| Crystal | Case | Functional | Remark | Zero-point energy [eV] |
|---|---|---|---|---|
| gaseous Ga(NH2)(NHtBu)2⁻ | doublet, anion of: amidobis(tert-butylamido)gallium | ωB97X-D3(BJ) | the ion is at best metastable | 8.179 |
| gaseous Co(MeCp)(chd) | name: (1,3-cyclohexadiene)(methylcyclopentadienyl)cobalt | ωB97X-D3(BJ) | - | 6.532 |
| gaseous SnF(hmds)⁺ | doublet, cation of: (bis(trimethylsilyl)amido)fluorotin | ωB97X-D3(BJ) | - | 6.284 |
| gaseous AsH(NEtMe)2 | name: bis(ethylmethylamino)arsine | ωB97X-D3(BJ) | - | 6.308 |